Computed values

PtFe₂B₂ (P4/mbm) by r²SCAN+SOC → theoretical VBM–CBM gap 0.0 eV
Au₄Tl₂S₃ (Pmmn), Cd substitutional on Au (site 2 of 2), 1/16 substitution by DFT-r2SCAN → unit-cell parameter a 7.530 Å, lattice parameter b 12.14 Å, c-axis length 4.865 Å, average distance from the dopant site to its 2 nearest neighbors 2.481 Å, ΔV/V (per-atom volumes) 0.302 %